First-principles data

Compound, System, Method, Remark, Work function [eV]
TiMo₂Al₂, "(100) slab, about 10 Å thick (on the ordered crystal's own axes), with Co for the outermost Al", r²SCAN, doubtful, 4.20